Computed values

Boltzmann equation in r2SCAN+U, with O's mass set to 51 predicts that VO (Pmmn, orthorhombic) (temperature: 300, mass of: O, mass: 51.0) (remark: without scattering by spins) has a b-axis lattice thermal conductivity κl at T = 300 K from Boltzmann transport theory in r2SCAN+U, with one element assigned a different mass of 60.37 W/m·K and a κL along c at 300 K (r2SCAN+U BTE, modified mass for one element) of 59.61 W/m·K.